Formula	Space group	Method	Remark	Electron-phonon coupling λ with 0.05 electrons per atom in r2SCAN	Logarithmic mean energy of the phonons that couple with 0.05 electrons per atom in r2SCAN [meV]	Superconducting temperature by anisotropic theory with 0.05 electrons per atom in r2SCAN [K]	Superconducting temperature with 0.05 electrons per atom in r2SCAN [K]
α-GeSe	-	r2SCAN meta-GGA	the doped crystal may be unstable	0.59	10.7	2.6	2.5
InSeCl	P21/c	r2SCAN meta-GGA	-	0.55	13.1	2.4	2.4
Bi2Sn3Te6	R-3m	r2SCAN meta-GGA	-	0.68	5.2	2.3	1.9
orthorhombic GeS	Pnma	r2SCAN meta-GGA	-	0.77	12.8	6.3	6.1
SrBi2O6	P-31m	r2SCAN meta-GGA	-	0.607	22.3	7.1	5.4
Mg2ZnAs2	P3m1	r2SCAN meta-GGA	-	0.318	12.2	0.1	0.0
AcAlO3	Pm-3m	r2SCAN meta-GGA	-	0.255	23.0	0.0	0.0
AuBr2	P-1	r2SCAN meta-GGA	-	0.422	6.1	0.4	0.3
GeSb2Te4	R3m	r2SCAN meta-GGA	-	1.17	7.3	8.2	8.1
SbSiTe3	R-3	r2SCAN meta-GGA	-	1.59	6.1	10.1	9.9
SO2	Aea2	r2SCAN meta-GGA	-	0.55	8.8	2.2	1.6
Bi2Se3	Pnma	r2SCAN meta-GGA	-	0.77	7.4	3.6	3.5